{"compound": "Mo(110) with half a monolayer of O adsorbed at three-fold hollows in a (2×1) pattern", "system": "surface Mo atom (bonded to O and 10 Mo, and to N and C of the adsorbate; 1.1 Å below the adsorbate-free surface's top heavy atom) beside reacted imidazole (split into C3H3N2 (on Mo) and H (on Mo)), at a coverage of 0.89/nm²", "method": "r2SCAN+rVV10", "remark": "other products may be lower", "Mo–O bond length [angstrom]": 2.08, "smallest bond length d(Mo–Mo) [angstrom]": 2.64, "longest Mo–Mo bond length [angstrom]": 3.19, "length of the Mo-N bond to the adsorbed species [angstrom]": 2.31, "length of the Mo-C bond to the adsorbed species [angstrom]": 2.51}